Computed values

- monoclinic Na₂Ga₂O₂SSe [Pm, No. 6], biaxial ε∥ = -1%, (001) plane: r²SCAN (remark: without LO-TO splitting) highest zone-center phonon 716 cm-1